formula & symmetry & system & method & remark & result \\
\hline
BAl2N3 & Cc & -2% biaxial strain in the (100) plane & GGA-PBEsol & - & lowest zone-center optical phonon frequency (negative if imaginary) 240.6 cm^-1; mean clamped-ion dielectric constant 4.845; polarization-averaged long-wavelength refractive index 2.201 \\
W3MoS4O4 & Pm & -3% uniaxial strain along [100], other dimensions held & rVV10 & - & lowest zone-center optical phonon frequency (negative if imaginary) 18.23 cm^-1 \\
LuZr$_{3}$ & P$\bar{6}$m2 & - & PET-OMat-S (machine-learned potential) & - & lowest zone-center optical phonon frequency (negative if imaginary) 58.47 cm^-1 \\
Li$_{2}$PbSe$_{3}$ & Imm2 & - & HSE06 & - & lowest zone-center optical phonon frequency (negative if imaginary) 48.23 cm^-1 \\
PbO$_{2}$ & I4$_{1}$/amd & +1.5% biaxial strain parallel to (100) & LDA & - & lowest zone-center optical phonon frequency (negative if imaginary) 40.10 cm^-1 \\
BeCN$_{2}$ & I$\bar{4}$m2 & under 5 GPa & r²SCAN & - & lowest zone-center optical phonon frequency (negative if imaginary) 364.6 cm^-1 \\
ordered Sn$_{0.25}$Si$_{0.75}$ & P$\bar{3}$m1 & - & SG4 & - & lowest zone-center optical phonon frequency (negative if imaginary) 45.55 cm^-1 \\
Ca$_{3}$SeC$_{3}$ & Cmmm & uniaxial strain ε = +0.5% along [010] & r²SCAN & - & lowest zone-center optical phonon frequency (negative if imaginary) 60.64 cm^-1 \\
ordered Zn$_{0.5}$Hg$_{0.5}$S$_{0.25}$Se$_{0.25}$Te$_{0.5}$ & Cmm2 & - & Stillinger-Weber (force field) & - & lowest zone-center optical phonon frequency (negative if imaginary) 53.89 cm^-1 \\
RbAgSi$_{2}$ & P4/mmm & - & SevenNet-0 (machine-learned potential) & doubtful: it relaxed to a cell whose proportions differ from the given one's by over 8% & lowest zone-center optical phonon frequency (negative if imaginary) -39.50 cm^-1 \\
V2HfWS8 & Pmm2 & - & r2SCAN+D3(BJ) & - & lowest zone-center optical phonon frequency (negative if imaginary) 22.74 cm^-1 \\
MoRu & P$\bar{6}$m2 & - & HSE06 & - & lowest zone-center optical phonon frequency (negative if imaginary) 111.4 cm^-1 \\
TaNi$_{4}$ & I4/m & - & HISS & - & lowest zone-center optical phonon frequency (negative if imaginary) 152.6 cm^-1 \\
Ge$_{3}$N$_{4}$ & I$\bar{4}$3d & - & r²SCAN & - & lowest zone-center optical phonon frequency (negative if imaginary) 152.3 cm^-1 \\
Co$_{3}$NiFe$_{4}$ & Im$\bar{3}$m & - & MACE-MPA-0 (machine-learned potential) & - & lowest zone-center optical phonon frequency (negative if imaginary) 116.4 cm^-1 \\
Cd2Zn3Se4Te & R3m & - & GGA-PBEsol & - & lowest zone-center optical phonon frequency (negative if imaginary) 21.49 cm^-1 \\
HfTa$_{2}$W$_{3}$C$_{6}$ & P4/mmm & - & PET-MAD-S 1.6 (machine-learned potential) & - & lowest zone-center optical phonon frequency (negative if imaginary) -63.21 cm^-1 \\
CuMn$_{2}$As$_{2}$O$_{8}$ & P$\bar{1}$ & - & r²SCAN & - & lowest zone-center optical phonon frequency (negative if imaginary) 89.38 cm^-1 \\
ordered Ta$_{1.5}$Nb$_{0.5}$Co & Fmm2 & - & PET-OMat-S (machine-learned potential) & - & lowest zone-center optical phonon frequency (negative if imaginary) 100.8 cm^-1 \\
RhPt$_{5}$ & Cmmm & +1.5% biaxial strain parallel to (010) & HSE06 & - & lowest zone-center optical phonon frequency (negative if imaginary) 103.0 cm^-1 \\
ZrNbCGa & P$\bar{3}$m1 & - & GGA-PBEsol & - & lowest zone-center optical phonon frequency (negative if imaginary) 74.60 cm^-1; ρ$_{ab}$ (phonon-limited, 300 K) 36.21 μΩ-cm; phonon-induced electrical resistivity in the c direction at 300 K 35.23 μΩ-cm; electron-phonon coupling strength λ 0.264; electron mean free path at 300 K 8.895 nm \\
Gd$_{3}$ScO & Pm$\bar{3}$m & - & AM05+U & not the ground state & lowest zone-center optical phonon frequency (negative if imaginary) 104.3 cm^-1 \\
YCo$_{2}$P$_{2}$ & I4/mmm & - & GGA-PBEsol & - & lowest zone-center optical phonon frequency (negative if imaginary) 175.9 cm^-1 \\
TiV$_{3}$ & Cmcm & - & PET-OMat-S (machine-learned potential) & - & lowest zone-center optical phonon frequency (negative if imaginary) 87.92 cm^-1 \\